Simulation summary

r²SCAN+rVV10 gives PtGe(001) with a Mg(0001) overlayer, lattice match 2 a work of separation of 1.85 J m⁻², a closest atomic contact across the interface of 2.56 Å and a work function difference (Mg minus PtGe) of -0.926 eV.
r²SCAN+rVV10 gives BiInO3(100) with a Nb(110) overlayer (remark: this method failed a lab check: work of separation) a work of separation of 3.59 J m⁻².